At the EAM (force field) level, TiTaWMo [Cmm2] (remark: without LO-TO splitting) shows a highest zone-center phonon frequency of 270 cm-1. At the DFT (PBEsol) level, Sc3Sb [Pm-3n] (remark: without LO-TO splitting) shows a highest zone-center phonon frequency of 300 cm-1. According to SevenNet-l3i5+D3(BJ) (machine-learned potential), CsKGe2F6 [Pm] has a bulk modulus of 15 GPa. According to HSE06 hybrid DFT, Au2Al2SeS3 [Cm] has a lowest optical phonon at the zone centre (negative if imaginary) of 54.73 cm⁻¹. At the MACE-MPA-0 (machine-learned potential) level, ordered Hg0.5Zn0.5Se [Pmc21] shows a bulk modulus of 48 GPa. According to AM05, Ti2CuZn [Cmmm] has a net magnetic moment of 0.11 μB/atom. According to r2SCAN+SOC, AgAu5In2 [I4/mmm] has a formation energy of -0.12 eV/atom. According to DFT (PBEsol), LaBi2O4Br [P4/mmm] (uniaxial [100] strain of -0.8%) (remark: without LO-TO splitting) has a highest zone-center phonon frequency of 502 cm-1. According to r2SCAN+rVV10, D022-type Ni3Al has a volume of 10.9 Å³/atom. According to DFT (PBEsol), BaAlAu2Ga [I-4m2] has a bulk modulus of 71 GPa. According to r2SCAN meta-GGA, Ca4BiTe2I [I4/mmm] (remark: without LO-TO splitting) has a highest zone-center phonon frequency of 176 cm-1. According to r2SCAN meta-GGA, ordered Rb0.6Na0.4I [Immm] has a lowest optical phonon at the zone centre (negative if imaginary) of 17.98 cm⁻¹, a mean electronic relative permittivity of 2.930 and a long-wavelength refractive index (mean over directions) of 1.712.